DFT results

Compound, Symmetry, Functional, Longitudinal sound speed in the polycrystalline material [km/s], Transverse acoustic velocity v_T in polycrystalline form [km/s], θ_D^el [K]
Cu4InSn, No. 216, PET-OMat-S (machine-learned potential), 3.832, 1.819, 244.2
AlGaIn2Se4, No. 121, PBEsol, 3.483, 2.077, 234.7
AsCdHgI3Zn, No. 6, PBEsol, 2.212, 1.162, 118.3
BGa2Pd3, No. 25, PBEsol, 4.911, 2.231, 313.3
CuMgPd2, No. 225, PET-OMat-S (machine-learned potential), 4.534, 2.218, 303.2
BaO8SrY4, No. 216, GAM, 5.626, 2.791, 358.2
AuInSn, F-43m, PET-OMAD-S (machine-learned potential), 2.782, 0.850, 100.0
B4GaN3P2, No. 44, PBEsol, 9.863, 5.775, 908.2
BaCaCu4In2, No. 25, PBEsol, 3.447, 1.719, 209.2
C2HfZr, No. 123, PBEsol, 7.059, 4.304, 610.4
Ba4O12PbZr3, No. 229, SevenNet-l3i5 (machine-learned potential), 6.204, 3.512, 465.4
Ge3Si3Sn2, No. 8, PBEsol, 5.210, 3.064, 349.6
CoIrNiTa, No. 119, PBEsol, 5.175, 2.636, 374.2
Bi3Sb3WO12, R3, PBEsol, 3.320, 1.742, 234.8
YMnCo4, F-43m, SevenNet-0 (machine-learned potential), 4.427, 1.964, 275.7
AlHfTi6, No. 187, HSE06, 5.908, 3.237, 412.5